Computed values

We ran DFT (LDA) on ordered Ga<sub>0.5</sub>Al<sub>0.25</sub>In<sub>0.25</sub>O in R-3m ((1+1) SL) (remark: doubtful: it includes the strain energy of another functional's geometry) and found that its formation energy is -1.91 eV per atom.